First-principles data

PbClBr in Pnma, orthorhombic, substitutional In impurity at the Pb site (InPb), 1 in every 8 substituted by DFT-r2SCAN -> total spin magnetic moment of the cell 1 μ_B, largest atomic spin magnetic moment 0.379 μ_B
BaTl2S2 in R-3m, rhombohedral, substitutional Zn impurity at the Tl site (ZnTl), 1 in every 14 substituted by DFT-r2SCAN -> total spin magnetic moment of the cell 1 μ_B, largest atomic spin magnetic moment 0.102 μ_B
KP2BiS6 in P21, monoclinic, neutral P-site vacancy (VP) (site 2 of 2), supercell size: 40 atoms by DFT-PBEsol -> total spin magnetic moment of the cell 1 μ_B, largest atomic spin magnetic moment 0.400 μ_B
quartz-type GeO2, substitutional Bi impurity at the Ge site (BiGe), 1 in every 9 substituted by DFT-PBEsol -> total spin magnetic moment of the cell 1 μ_B, largest atomic spin magnetic moment 0.193 μ_B
α-BeO, substitutional P impurity at the O site (PO), x_P = 4.17% by DFT-PBEsol -> total spin magnetic moment of the cell 1 μ_B, largest atomic spin magnetic moment 0.286 μ_B
ordered InP0.375As0.5Sb0.125 in R3m, rhombohedral, neutral P-site vacancy (VP) (site 1 of 3), supercell size: 48 atoms by r2SCAN+rVV10 (remark: doubtful) -> total spin magnetic moment of the cell 0.000 μ_B, largest atomic spin magnetic moment 0.000 μ_B
AgCuHgSiS4 in I-4, tetragonal, substitutional Sb impurity at the S site (SbS), 1 in every 16 substituted by r2SCAN+D3(BJ) (remark: doubtful) -> total spin magnetic moment of the cell 0.333 μ_B, largest atomic spin magnetic moment 0.066 μ_B
ZrS3 in P21/m, monoclinic, substitutional Lu impurity at the Zr site (LuZr), 1 in every 8 substituted by r2SCAN+rVV10 -> total spin magnetic moment of the cell 0.999 μ_B, largest atomic spin magnetic moment 0.089 μ_B
PtOF2, substitutional Se impurity at the F site (SeF) (2-fold site) in a sheet, 1 in every 16 substituted by SOGGA -> total spin magnetic moment of the cell 1 μ_B, largest atomic spin magnetic moment 0.443 μ_B
CuBC4N4 in P-43m, cubic, substitutional Cd impurity at the B site (CdB), 1 in every 4 substituted by r2SCAN+D3(BJ) -> total spin magnetic moment of the cell 1 μ_B, largest atomic spin magnetic moment 0.213 μ_B
LaLuNb2O8 in P2, monoclinic, substitutional F impurity at the O site (FO) (site 1 of 4), 1 in every 16 substituted by DFT-r2SCAN (remark: doubtful: two programs disagree under PBEsol) -> total spin magnetic moment of the cell 1 μ_B, largest atomic spin magnetic moment 0.348 μ_B
Ba2CuWO6 in I4/mmm, tetragonal, neutral Ba-site vacancy (VBa), supercell size: 30 atoms by MS0 (remark: doubtful: the run may have ended in a false, metastable or unconverged electronic or spin state) -> total spin magnetic moment of the cell 0.000 μ_B, largest atomic spin magnetic moment 0.001 μ_B
HfTi2VO8 in Cm, monoclinic, substitutional N impurity at the O site (N_O) (site 2 of 8), 1 in every 32 substituted by DFT-PBEsol -> total spin magnetic moment of the cell 3 μ_B, largest atomic spin magnetic moment 0.578 μ_B
wurtz-stannite Cu2ZnSiS4, substitutional Ni impurity at the Zn site (NiZn), 1 in every 4 substituted by DFT-r2SCAN -> total spin magnetic moment of the cell 2 μ_B, largest atomic spin magnetic moment 1.288 μ_B
Ca5P3H in P63/mcm, neutral H vacancy, 36-atom cell by DFT (LDA) -> total spin magnetic moment of the cell 0.923 μ_B, largest atomic spin magnetic moment 0.058 μ_B
sillimanite (Al2SiO5), substitutional Mn impurity at the Al site (MnAl) (6-fold site), 1 in every 8 substituted by TASK -> total spin magnetic moment of the cell 3.997 μ_B, largest atomic spin magnetic moment 3.857 μ_B